Relaxed structures from a DFT study of these cases:
- an O vacancy with 2 N in place of 2 O beside it near the interface of amorphous Al2O3 on amorphous SiO2
- an O vacancy near the interface of amorphous Al2O3 on amorphous SiO2

They can include metastable forms and reference structures, such as a clean host or a free molecule. Learned potentials proposed many of the starting structures, and made any amorphous part.

A periodic cell (Al52N2O145Si35, charge +2, net moment 2 μB), relaxed in r2SCAN:
234
Lattice="11 0 0 0 11 0 0 0 24.3453" pbc="T T T"
Al 2.398 8.413 0.037
Al 5.339 1.041 0.12
Al 2.478 2.94 0.134
O 2.878 6.37 0.196
Si 7.096 7.454 0.232
O 1.026 1.973 0.355
Si 8.876 5.194 0.393
O 4.193 8.741 0.356
O 4.054 2.199 0.501
Al 5.983 4.851 0.559
O 2.364 10.312 0.578
Al 0.868 0.232 0.741
Al 10.505 2.843 0.811
O 7.635 4.383 1.13
O 9.434 1.573 1.176
O 6.04 6.577 1.167
Al 9.824 7.812 1.198
O 8.064 8.345 1.237
O 9.527 6.086 1.625
Al 3.822 10.06 1.589
O 5.128 0.237 1.73
O 1.85 8.006 1.685
O 2.6 3.726 1.78
Al 2.376 6.328 1.927
O 5.416 4.144 2.057
Al 4.15 2.984 2.166
O 10.885 3.575 2.386
O 0.611 10.883 2.493
Al 8.496 1.298 2.565
O 10.499 8.566 2.572
Al 7.391 9.133 2.817
O 7.487 10.874 2.77
O 1.143 5.558 2.929
Al 5.41 6.802 2.904
Al 1.257 9.208 2.853
Al 7.095 4.144 2.972
Al 10.307 5.196 2.955
O 5.794 8.482 2.976
O 7.088 2.317 3.105
Al 1.487 3.707 3.221
O 3.665 6.446 3.194
O 3.052 9.907 3.156
Al 5.916 0.903 3.256
O 4.403 2.039 3.624
O 8.737 4.475 3.667
Al 0.314 0.868 3.911
O 1.617 2.029 3.93
O 6.343 5.627 3.922
O 9.607 1.4 3.957
O 8.384 8.451 4.089
O 10.145 6.316 4.311
Al 10.171 8.062 4.303
O 2.736 4.107 4.457
O 0.936 8.566 4.496
Al 3.868 10.287 4.668
O 5.545 10.864 4.656
Al 3.04 5.785 4.81
Al 3.157 2.357 4.981
Al 9.424 2.417 5.388
O 10.831 3.466 5.354
Al 9.146 5.225 5.364
O 3.484 8.758 5.51
O 0.226 10.907 5.459
O 2.989 0.542 5.576
Al 6.231 5.956 5.752
Al 7.861 8.25 5.785
O 4.407 5.772 5.867
O 8.382 3.682 6.037
O 8 6.425 5.982
Al 1.815 8.332 5.956
O 6.104 7.749 6.144
O 1.987 6.601 6.166
O 9.833 8.401 6.211
O 7.941 10.06 6.16
Al 6.442 0.04 6.264
Al 9.678 10.458 6.463
Al 1.6 0.162 6.563
O 6.542 1.696 6.584
O 9.519 1.286 6.723
O 3.542 2.972 6.678
O 10.301 5.578 6.742
Al 4.633 8.434 6.77
Al 0.017 4.025 6.985
O 6.118 4.606 7.006
Al 7.128 3.179 7.13
O 5.335 10.007 7.106
Al 4.367 4.539 7.279
O 1.663 9.531 7.337
Al 9.857 7.047 7.642
O 1.278 1.474 7.678
O 1.577 4.255 7.675
Al 1.872 5.966 7.905
Al 2.533 2.804 8.223
Al 10.521 1.405 8.292
O 10.176 3.197 8.341
O 10.075 10.583 8.266
O 3.574 5.815 8.385
O 3.934 8.604 8.433
O 0.496 7.033 8.479
O 8.802 8.289 8.617
O 8.769 5.836 8.754
Al 5.561 9.553 8.829
O 7.084 10.599 8.821
O 7.457 3.354 8.921
O 4.324 3.548 8.977
Al 2.421 9.339 8.985
Al 8.673 9.977 9.15
Al 9.031 4.171 9.284
Al 7.783 7.125 9.426
O 6.232 7.989 9.629
Al 5.914 3.604 9.811
O 4.958 10.871 9.809
O 1.935 2.695 9.922
O 2.426 10.775 10.003
N 10.831 0.985 10.248
Al 3.767 5.29 10.152
O 1.702 5.455 10.166
Al 0.67 6.919 10.267
O 1.926 8.201 10.317
O 5.648 5.236 10.431
Al 6.601 0.352 10.493
Al 1.691 1.194 10.828
O 9.79 4.149 10.87
N 8.386 10.679 10.873
O 6.189 2.25 10.999
O 4.021 6.848 11.127
O 7.784 6.76 11.137
Al 1.498 3.946 11.228
Al 5.875 6.956 11.231
O 10.291 7.445 11.152
Al 3.987 10.682 11.235
Si 9.694 0.431 11.395
O 3.314 4.119 11.628
Si 2.913 7.917 11.655
O 5.718 10.87 12.012
O 3.102 0.954 12.094
Si 9.052 7.139 12.136
O 3.591 9.253 12.088
O 0.898 2.307 12.157
O 7.638 3.956 12.246
Si 9.211 4.332 12.383
Si 6.519 2.869 12.546
O 0.907 4.835 12.634
O 1.893 7.257 12.692
O 6.031 7.742 12.799
O 10.047 0.719 12.905
O 9.316 5.806 12.999
O 8.582 8.308 13.131
O 5.308 3.699 13.209
Si 3.717 3.987 13.223
O 6.984 1.603 13.438
Si 10.829 2.097 13.402
O 9.771 3.275 13.44
Si 6.098 0.224 13.545
Si 1.645 5.897 13.572
Si 3.251 1.118 13.739
Si 7.083 8.4 13.823
O 3.053 2.705 13.975
O 3.135 5.301 13.972
O 4.694 0.611 14.246
O 6.861 9.989 14.181
O 2.145 0.211 14.468
O 0.725 6.327 14.795
O 0.256 1.836 14.911
O 7.086 7.686 15.267
Si 1.103 0.656 15.638
O 0.21 10.431 16.127
Si 0.009 6.514 16.218
O 9.811 5.443 16.438
O 10.393 8.007 16.383
O 1.907 1.29 16.855
Si 6.885 7.829 16.864
O 5.417 7.266 17.24
Si 10.695 9.353 17.227
O 1.146 6.293 17.329
O 7.086 9.411 17.303
O 8.175 1.175 17.602
O 7.825 6.732 17.59
O 1.739 3.744 17.669
Si 8.857 5.509 17.758
O 8.209 4.004 17.942
O 3.226 8.322 17.902
O 9.444 9.947 18.033
Si 7.97 10.575 18.075
Si 1.912 2.228 18.154
Si 1.888 5.234 18.276
O 3.441 5.687 18.291
Si 4.236 7.112 18.297
O 0.741 9.022 18.392
Si 8.025 2.513 18.581
O 3.328 2.025 18.912
O 9.776 6.03 18.994
Si 2.225 9.005 18.962
O 0.768 1.721 19.215
O 6.536 2.276 19.215
O 2.656 10.517 19.235
O 7.306 10.762 19.557
O 1.146 5.202 19.728
Si 3.352 0.772 19.942
O 9.066 2.435 19.853
O 4.726 7.292 19.851
Si 6.349 0.946 20.145
O 4.854 0.381 20.249
Si 10.703 5.718 20.281
O 2.325 8.126 20.323
Si 0.816 1.388 20.815
Si 3.656 7.545 21.049
O 9.76 4.697 21.103
O 2.388 1.176 21.212
Si 9.6 3.126 21.229
O 10.933 0.126 21.3
O 0.006 6.844 21.367
O 6.64 1.378 21.649
O 0.096 2.601 21.602
O 3.349 6.223 21.912
O 4.266 8.662 22.049
O 9.918 8.981 22.105
O 8.599 2.82 22.459
Si 0.019 7.876 22.586
Si 10.078 10.522 22.55
O 8.637 0.207 22.752
Si 7.709 1.521 22.83
O 1.514 8.374 22.923
O 2.454 4.105 23.251
Si 3.412 5.389 23.287
Si 5.037 9.191 23.331
O 5.107 10.764 23.357
O 6.453 8.407 23.487
O 4.94 4.924 23.582
O 7.97 6.264 23.865
O 10.451 7.384 24.02
O 10.797 10.512 23.981
O 6.875 1.764 24.19
O 9.994 4.218 24.208

A periodic cell (Al52N2O145Si35), relaxed in r2SCAN:
234
Lattice="11 0 0 0 11 0 0 0 24.3453" pbc="T T T"
Al 2.432 8.399 0.133
Al 5.314 1.001 0.183
Si 7.155 7.44 0.249
Al 2.506 2.971 0.272
O 2.899 6.34 0.3
O 1.094 1.956 0.394
Si 8.909 5.156 0.44
O 4.242 8.673 0.389
O 4.097 2.232 0.589
Al 5.978 4.857 0.574
O 2.462 10.251 0.683
Al 0.986 0.21 0.751
Al 10.559 2.829 0.826
O 9.427 1.582 1.06
O 7.616 4.35 1.103
O 6.087 6.568 1.181
Al 9.867 7.724 1.3
O 8.115 8.309 1.264
O 9.537 5.996 1.714
O 5.11 0.205 1.777
O 1.947 8.009 1.804
Al 3.918 9.911 1.763
O 2.62 3.732 1.92
Al 2.405 6.312 2.048
O 5.403 4.197 2.097
Al 4.17 3 2.27
Al 8.445 1.266 2.397
O 10.973 3.544 2.378
O 0.708 10.921 2.506
O 10.549 8.609 2.589
O 7.481 10.845 2.686
Al 7.384 9.124 2.804
Al 7.061 4.109 2.942
Al 5.437 6.808 2.919
O 5.743 8.522 2.877
O 7.037 2.271 3.028
Al 1.331 9.235 2.953
Al 10.338 5.1 3.103
O 1.176 5.588 3.053
Al 5.909 0.856 3.289
O 3.723 6.429 3.294
O 3.117 9.9 3.323
Al 1.483 3.794 3.415
O 8.7 4.198 3.599
O 4.423 2.04 3.705
O 9.576 1.404 3.805
Al 0.324 0.933 3.871
O 6.382 5.668 3.962
O 8.36 8.416 4.047
O 1.582 2.119 4.121
O 9.999 6.378 4.255
Al 10.166 8.097 4.312
O 2.895 4.131 4.596
O 0.918 8.551 4.553
Al 9.38 2.933 4.721
O 5.593 10.87 4.698
O 10.801 4.043 4.903
Al 3.954 10.206 4.932
Al 3.112 5.835 4.959
Al 3.193 2.324 5.062
O 0.164 10.913 5.349
Al 9.314 5.445 5.542
O 3.388 8.576 5.504
O 2.953 0.521 5.624
Al 6.318 6.035 5.774
Al 7.991 8.373 5.782
O 8.096 10.278 5.798
Al 1.727 8.194 6.026
Al 9.531 0.292 6.072
O 8.56 3.877 6.093
O 4.452 6.136 6.142
O 6.219 7.902 6.074
O 10.046 2.004 6.179
O 1.907 6.461 6.207
O 8.033 6.473 6.169
O 9.816 8.213 6.187
Al 6.481 10.94 6.39
Al 1.516 0.042 6.497
O 6.863 1.632 6.621
Al 4.584 8.149 6.69
O 3.613 2.9 6.83
Al 10.693 3.655 6.781
O 6.074 4.5 6.776
O 4.983 10.003 6.903
O 10.409 5.486 6.984
Al 7.252 3.22 7.068
O 1.635 9.469 7.331
O 1.341 3.954 7.351
Al 4.408 4.457 7.425
O 1.272 1.282 7.694
Al 9.873 7.118 7.655
O 9.729 0.089 7.834
Al 1.447 5.66 7.876
Al 2.31 2.693 8.06
O 7.032 10.211 8.07
O 0.518 7.231 8.403
O 3.974 8.438 8.428
O 10.19 3.082 8.514
O 3.233 5.441 8.507
Al 10.697 1.373 8.559
O 8.984 8.444 8.701
Al 5.515 9.518 8.657
O 7.612 3.516 8.835
Al 8.585 10.155 8.768
O 8.878 5.994 8.901
Al 2.433 9.195 8.934
O 4.764 3.683 9.096
Al 9.178 4.288 9.314
Al 7.915 7.333 9.515
O 6.275 8.031 9.64
O 1.982 2.639 9.819
O 0.945 5.253 9.848
O 5.235 10.894 9.775
Al 6.282 3.742 9.922
O 2.611 10.703 9.879
Al 4.054 5.127 10.131
N 10.99 0.607 10.211
Al 0.516 6.952 10.17
O 1.936 8.074 10.322
N 8.253 10.993 10.421
O 5.881 5.302 10.612
Al 6.575 0.593 10.706
Al 1.682 1.119 10.741
O 9.409 4.148 11.03
Si 9.646 0.504 11.109
Al 1.368 3.967 11.07
O 4.055 6.735 11.079
Al 4.026 10.666 11.083
O 6.449 2.418 11.162
O 7.845 6.962 11.218
Al 5.931 7.045 11.251
O 10.345 7.616 11.266
O 3.204 4.166 11.512
Si 2.982 7.851 11.6
O 3.79 9.168 11.861
O 3.038 0.846 12.029
O 5.649 0.043 12.1
O 0.843 2.389 12.065
Si 9.094 7.31 12.223
O 0.9 5.049 12.422
O 9.667 1.023 12.613
Si 9.12 4.476 12.581
Si 6.503 2.967 12.78
O 2.073 7.373 12.828
O 7.556 4.137 12.852
O 6.023 7.779 12.853
Si 3.545 3.945 13.133
O 9.327 5.98 13.095
Si 10.71 2.151 13.242
O 5.122 3.659 13.183
O 8.562 8.478 13.211
Si 1.614 5.965 13.514
O 9.924 3.495 13.555
Si 5.97 0.29 13.671
Si 3.12 1.056 13.67
O 6.851 1.668 13.675
O 2.875 2.644 13.848
Si 7.047 8.457 13.884
O 3.021 5.223 13.956
O 4.533 0.614 14.312
O 6.726 10.027 14.26
O 2.038 0.112 14.387
O 0.059 1.611 14.706
O 0.669 6.314 14.755
O 7.069 7.708 15.312
Si 0.977 0.579 15.531
O 0.165 10.35 16.133
Si 0.004 6.469 16.208
O 10.369 7.948 16.417
O 9.819 5.395 16.48
O 1.759 1.333 16.7
Si 6.877 7.801 16.915
O 1.169 6.25 17.293
O 5.424 7.204 17.302
Si 10.673 9.294 17.259
O 7.063 9.383 17.358
O 8.173 1.146 17.635
O 7.843 6.709 17.612
O 1.645 3.709 17.671
Si 8.879 5.49 17.81
O 3.191 8.196 17.915
O 8.224 3.986 17.991
Si 1.824 2.168 18.069
O 9.426 9.9 18.065
Si 7.96 10.55 18.118
Si 1.862 5.188 18.277
O 3.436 5.584 18.291
Si 4.22 7.015 18.335
O 0.734 8.975 18.414
Si 8.036 2.488 18.623
O 3.27 1.958 18.772
O 9.79 6.034 19.043
Si 2.228 8.949 18.963
O 0.717 1.609 19.135
O 2.725 10.457 19.107
O 6.547 2.268 19.255
O 7.292 10.742 19.59
O 1.141 5.202 19.736
Si 3.338 0.739 19.845
O 9.078 2.387 19.878
O 4.679 7.2 19.891
O 4.838 0.427 20.227
Si 6.353 0.939 20.19
Si 10.705 5.693 20.346
O 2.332 8.152 20.37
Si 0.776 1.315 20.753
O 2.359 1.105 21.102
O 9.743 4.65 21.115
Si 3.64 7.527 21.11
O 10.89 0.066 21.236
Si 9.619 3.074 21.261
O 0.138 2.569 21.538
O 0.045 6.768 21.471
O 6.669 1.312 21.695
O 3.3 6.22 21.983
O 4.332 8.627 22.063
O 9.974 8.913 22.195
O 8.644 2.726 22.492
Si 10.125 10.47 22.559
Si 0.07 7.822 22.692
O 8.662 0.115 22.796
Si 7.743 1.436 22.887
O 1.578 8.325 22.994
O 2.463 4.096 23.347
Si 3.402 5.392 23.365
Si 5.062 9.163 23.376
O 5.093 10.738 23.39
O 6.498 8.404 23.516
O 4.948 4.943 23.589
O 8.041 6.257 23.895
O 10.945 10.562 23.924
O 10.556 7.323 24.141
O 6.878 1.674 24.229
O 10.018 4.198 24.215

A periodic cell (Al52N2O145Si35, charge -2), relaxed in r2SCAN:
234
Lattice="11 0 0 0 11 0 0 0 24.3453" pbc="T T T"
Al 5.197 1.086 0.136
Al 2.291 8.409 0.123
Al 2.369 3.046 0.313
O 2.757 6.409 0.292
Si 7.075 7.559 0.343
O 0.97 2.005 0.384
O 4.099 8.746 0.355
Si 8.79 5.232 0.45
O 3.973 2.301 0.597
Al 5.833 4.965 0.595
O 2.287 10.311 0.595
Al 0.806 0.258 0.732
Al 10.431 2.896 0.829
O 7.469 4.434 1.04
O 9.325 1.619 1.08
O 5.971 6.661 1.196
Al 9.787 7.753 1.363
O 8.053 8.367 1.388
Al 3.725 10.031 1.643
O 4.997 0.243 1.711
O 9.454 6.036 1.724
O 1.833 8.054 1.807
O 2.53 3.866 1.925
O 5.302 4.261 2.104
Al 2.303 6.343 2.072
Al 4.053 3.093 2.286
O 10.956 3.634 2.311
Al 8.36 1.331 2.446
O 0.55 10.926 2.488
O 10.451 8.576 2.695
O 7.377 10.905 2.738
Al 6.989 4.159 2.919
O 5.715 8.575 2.914
O 6.905 2.315 2.979
Al 5.374 6.882 2.976
Al 1.163 9.23 2.981
Al 7.345 9.177 2.989
Al 10.239 5.137 3.138
O 1.065 5.679 3.106
Al 5.796 0.903 3.214
O 2.95 9.972 3.208
O 3.65 6.467 3.273
O 8.689 4.111 3.354
Al 1.354 3.859 3.489
O 4.312 2.065 3.668
O 9.507 1.475 3.823
Al 0.243 0.978 3.857
O 6.376 5.704 3.927
O 1.547 2.128 4.046
O 9.767 6.378 4.313
O 8.344 8.613 4.286
Al 10.062 8.109 4.469
O 2.845 4.154 4.617
O 0.847 8.594 4.64
Al 9.326 3.066 4.672
Al 3.744 10.328 4.738
O 5.404 10.951 4.65
O 10.856 4.02 4.812
Al 3.111 5.862 4.983
Al 3.111 2.353 5.064
O 0.064 0.033 5.371
O 3.346 8.827 5.545
O 2.837 0.56 5.619
Al 9.064 5.655 5.721
Al 6.205 6.169 5.741
O 6.151 8.08 5.746
O 8.29 4.056 5.795
O 7.987 10.526 5.899
O 4.445 6.408 5.982
Al 9.453 0.488 6.117
Al 1.74 8.233 6.093
Al 7.882 8.542 6.127
Al 6.353 0.168 6.192
O 9.828 2.219 6.204
O 1.951 6.499 6.227
O 9.782 8.175 6.343
O 7.806 6.602 6.389
Al 1.407 0.061 6.551
O 6.673 1.801 6.607
Al 4.647 8.319 6.585
O 5.943 4.571 6.742
Al 10.764 3.73 6.79
O 3.589 2.804 6.872
Al 7.217 3.363 7.002
O 10.281 5.46 6.954
O 5.363 10.069 7.112
O 1.413 4.043 7.343
O 1.625 9.504 7.393
O 1.134 1.377 7.636
Al 4.508 4.155 7.623
O 9.743 0.164 7.811
Al 10.075 7.118 7.809
Al 1.758 5.653 8.015
O 7.571 9.012 8.03
Al 2.235 2.666 8.061
O 4.078 8.438 8.322
O 0.761 7.115 8.395
O 10.273 3.17 8.548
O 3.479 5.323 8.544
O 7.686 3.611 8.736
Al 5.8 9.297 8.711
Al 10.645 1.401 8.754
Al 8.947 9.976 8.825
O 8.932 6.095 8.902
Al 2.585 9.224 8.937
O 9.665 8.396 9.099
O 4.957 3.521 9.228
Al 9.223 4.388 9.31
Al 8.075 7.565 9.491
O 2.113 2.613 9.801
O 6.298 7.871 9.761
O 2.876 10.744 9.787
O 5.586 10.736 9.753
O 1.191 5.259 9.888
Al 6.503 3.64 10.017
N 0.12 0.474 10.203
Al 4.257 5.021 10.238
Al 0.66 6.966 10.22
O 2.102 8.074 10.324
N 8.454 10.777 10.355
Al 6.894 0.472 10.745
Al 1.76 1.043 10.711
O 6.056 5.173 10.744
O 9.31 4.294 11.034
Al 4.256 10.654 11.009
Al 1.533 3.921 11.097
O 4.194 6.64 11.092
O 6.689 2.334 11.236
O 8.047 7.098 11.214
Al 6.132 6.932 11.303
Si 9.947 10.879 11.379
O 10.631 7.421 11.511
O 3.363 4.064 11.555
Si 3.173 7.814 11.586
O 4.009 9.128 11.764
O 3.16 0.76 11.998
O 0.97 2.372 11.999
O 5.805 0.028 12.094
O 9.505 1.363 12.208
Si 9.252 7.319 12.305
O 1.096 5.041 12.423
Si 9.173 4.48 12.631
Si 6.66 2.837 12.863
O 2.33 7.35 12.876
O 6.133 7.605 12.928
Si 10.667 2.124 13.002
O 7.676 4.021 13.058
O 5.244 3.505 13.227
Si 3.677 3.837 13.176
O 9.311 5.968 13.197
O 8.659 8.399 13.374
O 10.159 3.564 13.494
Si 1.803 5.941 13.515
Si 3.188 0.956 13.633
Si 6.042 0.188 13.687
O 6.925 1.551 13.809
O 2.965 2.546 13.865
Si 7.129 8.343 13.938
O 3.171 5.133 13.997
O 4.581 0.476 14.296
O 6.732 9.899 14.303
O 2.096 0.043 14.381
O 10.951 1.405 14.432
O 0.842 6.292 14.771
Si 0.905 0.541 15.357
O 7.08 7.612 15.387
O 0.148 10.337 16.091
Si 0.077 6.44 16.168
O 9.87 5.384 16.445
O 10.422 7.91 16.388
O 1.579 1.429 16.528
Si 6.884 7.719 16.967
Si 10.678 9.279 17.2
O 1.163 6.217 17.343
O 5.455 7.067 17.382
O 7.025 9.308 17.424
O 8.187 1.087 17.6
O 7.892 6.668 17.673
O 1.442 3.675 17.766
Si 8.935 5.447 17.773
O 8.271 3.938 17.905
O 3.159 8.012 17.87
Si 1.667 2.102 17.964
O 9.411 9.833 18.03
Si 7.95 10.498 18.105
Si 1.82 5.136 18.323
O 3.423 5.435 18.308
Si 4.204 6.87 18.347
O 0.748 9.002 18.37
Si 8.048 2.455 18.543
O 3.128 1.916 18.66
O 2.897 10.364 18.843
Si 2.258 8.899 18.858
O 0.603 1.399 18.999
O 6.538 2.277 19.139
O 9.823 5.926 19.051
O 7.266 10.758 19.571
Si 3.293 0.668 19.681
O 9.05 2.372 19.833
O 1.179 5.234 19.819
O 4.612 7.112 19.911
Si 6.32 0.981 20.111
O 4.794 0.511 20.152
O 2.331 8.237 20.338
Si 10.705 5.653 20.387
Si 0.68 1.166 20.622
O 2.251 0.847 20.929
Si 3.587 7.546 21.104
O 10.676 0.045 21.185
Si 9.65 3.003 21.214
O 9.764 4.586 21.155
O 0.193 2.511 21.37
O 10.964 6.748 21.518
O 6.627 1.417 21.604
O 3.166 6.273 21.99
O 4.349 8.616 22.041
O 9.854 8.881 22.193
O 8.745 2.575 22.473
Si 9.951 10.447 22.532
Si 10.988 7.84 22.709
O 8.451 0.01 22.772
Si 7.665 1.419 22.837
O 1.493 8.378 22.946
O 4.938 10.815 23.344
O 2.336 4.148 23.359
Si 3.267 5.449 23.373
Si 4.971 9.234 23.376
O 4.816 5.019 23.597
O 6.433 8.56 23.629
O 7.98 6.41 23.942
O 10.78 10.623 23.878
O 6.77 1.721 24.144
O 9.864 4.249 24.198
O 10.532 7.422 24.204

A periodic cell (Al52N2O145Si35, charge +4), relaxed in r2SCAN:
234
Lattice="11 0 0 0 11 0 0 0 24.3453" pbc="T T T"
Al 2.411 8.329 0.016
Al 5.393 0.965 0.1
Al 2.51 2.853 0.171
O 2.947 6.301 0.237
Si 7.08 7.34 0.261
O 4.199 8.682 0.306
O 1.039 1.909 0.377
O 4.101 2.11 0.515
Si 8.859 5.073 0.502
O 2.353 10.237 0.542
Al 0.858 0.163 0.72
Al 5.995 4.768 0.683
Al 10.535 2.773 0.884
O 9.486 1.469 1.18
O 6.036 6.508 1.246
Al 9.822 7.755 1.179
O 8.066 8.242 1.242
O 7.651 4.323 1.348
Al 3.81 9.985 1.538
O 5.151 0.113 1.696
O 9.594 6.011 1.658
O 1.909 7.944 1.69
O 2.599 3.538 1.855
Al 2.536 6.317 1.983
Al 4.165 2.837 2.204
O 5.378 4.069 2.178
O 10.893 3.587 2.447
Al 8.482 1.181 2.516
O 0.631 10.796 2.476
O 10.541 8.441 2.58
Al 7.425 9.008 2.83
O 7.512 10.736 2.777
Al 10.623 5.281 2.884
Al 1.281 9.123 2.862
O 7.012 2.136 2.986
O 1.352 5.515 3.002
Al 5.49 6.751 2.997
O 5.81 8.439 3.043
Al 7.01 3.967 3.122
O 3.073 9.825 3.133
Al 5.929 0.727 3.222
Al 1.525 3.61 3.316
O 3.766 6.384 3.299
O 4.389 1.847 3.642
Al 0.28 0.788 3.876
O 9.591 1.329 3.915
O 6.439 5.602 4.006
O 1.565 1.955 4.065
O 8.407 8.278 4.072
O 8.381 3.901 4.257
O 10.1 6.164 4.275
Al 10.212 7.933 4.313
O 2.849 3.959 4.515
O 1.028 8.391 4.49
Al 3.889 10.204 4.619
O 5.563 10.778 4.723
Al 3.162 5.634 4.886
Al 3.196 2.216 5.021
Al 9.3 2.534 5.193
O 10.706 3.687 5.22
O 0.236 10.741 5.341
Al 9.258 5.079 5.371
O 3.015 0.409 5.591
O 3.637 8.716 5.569
Al 6.336 5.856 5.826
Al 7.963 8.213 5.793
Al 1.956 8.162 5.932
O 4.516 5.609 5.979
O 8 10.05 6.007
O 9.845 8.333 6.146
Al 6.555 0.033 6.209
O 8.229 6.35 6.175
O 2.084 6.453 6.19
O 6.234 7.658 6.189
Al 9.694 10.445 6.309
O 6.85 1.682 6.518
Al 1.578 10.948 6.473
O 9.646 1.325 6.571
O 8.849 3.766 6.672
O 3.692 2.766 6.793
Al 4.843 8.508 6.799
Al 10.753 3.822 7.005
O 6.269 4.49 7.045
O 10.727 5.608 7.092
Al 7.33 3.128 7.273
O 1.478 3.877 7.306
O 1.717 9.361 7.286
Al 4.475 4.364 7.37
O 5.746 9.964 7.367
O 1.264 1.215 7.62
Al 9.668 6.931 7.571
Al 1.586 5.566 7.774
Al 2.362 2.572 8.002
O 10.192 10.437 8.026
Al 10.519 1.235 8.17
O 3.332 5.482 8.447
O 3.985 8.64 8.417
O 8.601 8.281 8.5
O 10.305 2.991 8.619
O 0.044 7.641 8.7
O 8.724 5.791 8.848
Al 2.398 9.223 8.955
Al 5.455 9.478 9.042
O 7.61 3.207 9.057
O 4.724 3.621 9.118
Al 10.069 9.065 9.151
Al 9.135 4.129 9.366
Al 7.716 7.118 9.453
O 0.953 5.297 9.552
O 6.188 8.038 9.73
O 5.276 0.06 9.806
O 1.993 2.662 9.753
Al 6.232 3.77 9.947
O 2.501 10.788 9.858
Al 4.052 5.139 10.07
N 10.793 0.7 10.198
Al 0.489 6.84 10.339
O 1.931 8.023 10.287
O 5.889 5.386 10.479
N 10.473 10.35 10.544
O 8.032 0.447 10.667
Al 1.637 1.24 10.72
Al 6.408 0.898 10.87
Al 1.354 4.081 10.872
O 9.401 4.236 11.073
O 4.026 6.67 11.133
O 10.148 7.802 11.078
Al 3.956 10.809 11.073
O 7.75 6.941 11.198
Si 9.469 0.524 11.305
O 6.268 2.629 11.335
Al 5.868 7.061 11.327
O 3.99 9.151 11.413
O 3.122 4.202 11.458
Si 3.038 7.897 11.524
O 0.913 5.705 11.919
O 2.881 0.838 12.048
O 0.779 2.557 11.965
Si 8.973 7.453 12.148
O 5.474 0.224 12.174
Si 9.095 4.626 12.612
O 9.626 1.238 12.7
Si 6.381 3.181 12.943
O 2.229 7.695 12.895
O 5.946 7.858 12.879
O 7.575 4.213 12.988
O 9.306 6.16 13.031
Si 3.433 4.044 13.097
O 8.444 8.673 13.061
Si 10.722 2.353 13.264
O 5.037 3.999 13.251
Si 1.53 6.286 13.354
O 10.093 3.785 13.541
Si 2.989 1.089 13.702
Si 5.816 0.417 13.766
O 6.618 1.84 13.811
O 2.852 2.696 13.785
O 2.706 5.268 13.824
Si 6.983 8.59 13.865
O 6.644 10.154 14.239
O 1.855 0.163 14.34
O 4.357 0.605 14.398
O 0.495 6.538 14.529
O 0.065 1.816 14.725
O 7.128 7.822 15.259
Si 0.863 0.66 15.541
Si 10.931 6.558 16.056
O 10.991 10.467 16.121
O 9.748 5.472 16.301
O 10.318 8.022 16.378
O 1.737 1.314 16.698
Si 6.875 7.867 16.861
O 1.163 6.236 17.032
O 5.397 7.304 17.183
Si 10.628 9.348 17.249
O 7.068 9.432 17.335
O 7.783 6.717 17.535
O 8.169 1.157 17.582
O 1.663 3.723 17.575
Si 8.841 5.508 17.66
O 8.224 3.994 17.858
O 3.195 8.275 17.887
Si 1.833 2.201 18.037
Si 1.86 5.237 18.085
O 3.427 5.648 18.102
O 9.415 9.906 18.136
Si 7.96 10.58 18.115
Si 4.218 7.062 18.237
O 0.742 8.995 18.346
Si 8.025 2.518 18.53
O 3.278 1.96 18.726
O 9.774 6.042 18.878
Si 2.213 8.966 18.961
O 0.726 1.694 19.136
O 6.539 2.31 19.181
O 2.651 10.475 19.216
O 1.156 5.318 19.556
O 7.295 10.799 19.585
Si 3.332 0.783 19.841
O 9.064 2.438 19.796
O 4.688 7.163 19.799
Si 6.33 0.992 20.127
O 4.835 0.44 20.187
Si 10.712 5.752 20.165
O 2.336 8.081 20.321
Si 0.808 1.39 20.743
O 9.796 4.7 20.98
Si 3.67 7.465 21.034
O 2.389 1.23 21.107
Si 9.599 3.138 21.163
O 10.969 0.113 21.263
O 10.986 6.842 21.296
O 0.084 2.594 21.541
O 6.606 1.43 21.637
O 3.403 6.167 21.956
O 4.314 8.606 21.99
O 9.925 8.972 22.053
O 8.58 2.859 22.385
Si 10.99 7.839 22.549
Si 10.087 10.513 22.496
O 8.662 0.242 22.664
Si 7.718 1.544 22.789
O 1.498 8.282 22.919
O 2.506 4.04 23.305
Si 3.477 5.315 23.329
Si 5.077 9.107 23.291
O 5.21 10.679 23.33
O 6.459 8.265 23.483
O 4.997 4.843 23.664
O 10.784 10.47 23.939
O 7.936 6.101 23.955
O 10.394 7.348 23.975
O 6.914 1.74 24.174
O 9.947 4.101 24.263
